- hydroxylated α-cristobalite SiO₂(101) (single silanols, 4.9 OH/nm²), band of the O-H stretch of hydrogen-bonded OH bonded to Al and Si (one mode per cell) at the reacting site after the step Al-O-H* + Hf(NMe2)4 → Al-O-Hf(NMe2)3* + HNMe2 (earlier: AlMe3 monomer binds at O-H and loses Me as CH4, then H2O replaces the grafted group's Me with OH, releasing CH4 (twice)), lateral cell size 1.6 nm²: r2SCAN+rVV10 (remark: such values missed their lab check in r2SCAN+rVV10; the product may have lower forms; rough for a hydrogen-bonded group) 0→1 transition wavenumber (Morse oscillator estimate) 3129 cm⁻¹
- InGaZnO₄ (amorphous, surface OH: 6.9 nm⁻²), band of the O-H stretch of hydrogen-bonded OH bonded to two Zn (one mode per cell) at the reacting site before the step O-AlCl2* + H2O → O-AlCl(OH)* + HCl (earlier: AlCl3 monomer binds at O-H and loses Cl as HCl), lateral cell size 1.2 nm²: r2SCAN+rVV10 (remark: such values missed their lab check in r2SCAN+rVV10; one small patch, and a learned potential made the glass; rough for a hydrogen-bonded group) 0→1 transition wavenumber (Morse oscillator estimate) 3452 cm⁻¹
- β-Si₃N₄(0001) surface terminated with 6.0 NH₂ and 6.0 NH per nm², band of the symmetric N-H stretch of weakly hydrogen-bonded NH2 bonded to Si (2 modes per cell) at the reacting site after the step N-H* + HfI4 → N-HfI3* + HI, lateral cell size 1.5 nm²: r2SCAN+rVV10 (remark: such values missed their lab check in r2SCAN+rVV10; the product may have lower forms; rough for a hydrogen-bonded group) 0→1 transition wavenumber (Morse oscillator estimate) 3286 cm⁻¹